Task: estimate the DFT (r2SCAN) result for a Si dangling bond (backed by two O and one Si) with added H near the interface of SiO2 on Si(111) (1.4 Å into the a-SiO2 from interface 1) (remark: one site in one model; shallow levels aren't counted; a lower structure may be missing).
Answer: stable charge across the gap of Si 0.00 e